Calculated properties

polar orthorhombic (Pca21) Hf0.5Zr0.5O2 with Ga on 12.5% of the cation sites and compensating vacancies on 3.12% of the O sites ((111) film at 0% biaxial strain, one quasi-random Hf14Zr14Ga4O62 cell, uniform polarization reversal through the tetragonal structure) was studied in HSE06 on r²SCAN+rVV10 geometries (remark: not checked against measurements; the tetragonal structure is distorted; the reversed state isn't stable), where its Eb to reach the tetragonal phase equals 12.8 meV per formula unit. Within r²SCAN+rVV10, Pca2₁ Hf0.5Zr0.5O2 with 6.25% Sr on cation sites, compensated by vacancies on 3.12% of O sites (biaxially strained (+2%) (001) film, single Hf15Zr15Sr2O62 SQS, coherent polarization reversal through the tetragonal structure) (remark: not checked against measurements; the tetragonal structure is distorted; the reversed state isn't stable) is found to have an Eb to reach the tetragonal phase of 23.2 meV per formula unit. Within r²SCAN+rVV10, Pca2₁ ZrO2 with 12.5% Al on cation sites, compensated by vacancies on 3.12% of O sites (biaxially strained (0%) (111) film, single Zr28Al4O62 SQS, coherent polarization reversal through the tetragonal structure) (remark: not checked against measurements; the polar phase is strongly distorted; the tetragonal structure is distorted; the reversed state isn't stable) is found to have an Eb to reach the tetragonal phase of 9.8 meV per formula unit. C-doped Pca2₁ ZrO2 with C substituting on 3.12% of the anion sublattice and compensating O vacancies on 3.12% of O sites (tetragonal-phase-mediated homogeneous ferroelectric switching, Zr32C2O60 supercell, zero external stress) was studied in HSE06 on r²SCAN+rVV10 geometries (remark: not checked against measurements; the reversed state isn't stable), where its Eb to reach the tetragonal phase equals 15.6 meV per formula unit. Within r²SCAN+rVV10, Pca2₁ Hf0.5Zr0.5O2 with 12.5% Gd on cation sites, compensated by vacancies on 3.12% of O sites (biaxially strained (+2%) (001) film, single Hf14Zr14Gd4O62 SQS, coherent polarization reversal through the tetragonal structure) (remark: not checked against measurements; the tetragonal structure is distorted; the reversed state isn't stable) is found to have an Eb to reach the tetragonal phase of 22.1 meV per formula unit.